Computed values

Crystal, Case, Theory, Remark, Result
reaction Al(EtCp)(CH3)2* → Al(CH3)2* + (EtCp)* on Al-terminated RuAl(100), -, r2SCAN+rVV10//rev-vdW-DF2, the same calculation in rev-vdW-DF2 missed its lab check, activation barrier relative to the adsorbed reactant 0.58 eV; transition-state energy referenced to the vapor-phase reactant -1.16 eV
gas-phase reaction TaCl4(NH2) → TaCl4 + NH2, -, a collision-limit estimate on CCSD(T)//PBE0-D3(BJ), not checked against measurements, common logarithm of an upper bound on the high-pressure-limit rate constant in s⁻¹ at 200 °C -20.3; common logarithm of an upper bound on the high-pressure-limit rate constant in s⁻¹ at 300 °C -13.6; common logarithm of an upper bound on the high-pressure-limit rate constant in s⁻¹ at 400 °C -8.8
Al-site Cu at the [1-10] symmetric tilt Σ3 (111) grain boundary in CsCl-type IrAl, solute coverage of one atom per 0.62 nm², r2SCAN, not checked against measurements; the fracture surfaces are metastable, "Δ(2γ_int) per solute atom in the Rice-Wang model, solute at its most stable site on either fracture surface (negative = embrittling) 0.14 eV; change in work of separation per unit area (solute at its most stable site on either fracture surface) 0.04 J m⁻²; surface segregation energy from a substitutional site in bulk IrAl, solute at its most stable site on either fracture surface (negative if bound) 0.90 eV"
hydroxylated m-HfO2(-111) with terminal and bridging OH coverages of 2.3 and 2.3 nm⁻², "Ti atom (bonded to 4 Cl, and to O of the surface) of intact adsorbed TiCl4, adsorbed at a surface density of 0.76 × 10¹⁴ per cm²", HSE06 ΔSCF on r2SCAN+rVV10 geometries, "its lab check passed, but had no case like this; its calibration, in a metal, may not carry over; a bond of the surface opens; less sure, as electrons probably drifted into a level that the hole pulls down; less sure for a transition metal in a compound", Ti 2p3/2 core-electron binding energy (CEBE) from the adsorbate-free substrate's vacuum level on a scale anchored to one measured line 463.24 eV